First-principles data

1. AlPt2Pd2 in I4/mmm: SCAN+rVV10 V/N 14 Å3/atom
2. AlAgMg2Se4 in I-42m: EV93 (remark: doubtful) hole eff. mass (directional harmonic avg.) 1.930 m₀